Crystal & Case & Method & Remark & BE(In 3d5/2) relative to E_vac of the surface prior to adsorption (single-line experimental calibration) [eV] \\
\hline
OH-terminated amorphous InGaZnO4 (6.9 OH nm⁻²) & surface In atom (bonded to 5 O; 3.8 Å below the adsorbate-free surface's top heavy atom) beside the adsorbed product of the step O-H* + O-AlMeCl* → (O)2AlCl* + CH4 (earlier: AlMe2Cl monomer binds at O-H and loses Me as CH4), surface concentration Γ = 0.86 nm⁻² & r²SCAN ΔSCF on r²SCAN+rVV10 geometries & its lab check passed, but had no case like this; one small patch, and a learned potential made the glass; the surface is metastable, as it has a lower form; its calibration, in a metal, may not carry over; the product may have lower forms & 449.20 \\
bare InP(110) & surface In atom (bonded to 2 P, and to F and N of the adsorbate; 0.5 Å below the adsorbate-free surface's top heavy atom) beside reacted NF3 (split into N (on In and P), 2 × F (on P) and F (on In)), coverage 0.68 per nm² & PBEsol ΔSCF on r²SCAN+rVV10 geometries & its lab check passed, but had no case like this; its calibration, in a metal, may not carry over; other products may be lower & 449.22 \\
(111) facet of In2O3 in the bixbyite structure, hydroxylated to 3.4 bridging OH per nm² & surface In atom (bonded to 5 O; 1.3 Å below the adsorbate-free surface's top heavy atom) beside reacted SiMe3Cl (split into C3H9Si (on O) and Cl (on In)), surface concentration Γ = 0.56 nm⁻² & r²SCAN ΔSCF on r²SCAN+rVV10 geometries & its lab check passed, but had no case like this; its calibration, in a metal, may not carry over; other products may be lower & 448.50 \\
hydroxylated (0001) slab of wurtzite ZnO (bridging OH: 5.6 nm⁻²) & In atom (in C6H15InN; bonded to 2 C, and to 2 O of the surface) of the adsorbed product of the step O-H* + InMe2(dmp) → O-InMe(dmp)* + CH4 (dmp = 3-dimethylaminopropyl), surface concentration Γ = 0.92 nm⁻² & HSE06 ΔSCF on r²SCAN+rVV10 geometries & its lab check passed, but had no case like this; the slab has an unscreened polarization field; the slab's own field lowers the top's lines by roughly 0.2 eV against the substrate's; its calibration, in a metal, may not carry over; the product may have lower forms & 447.38 \\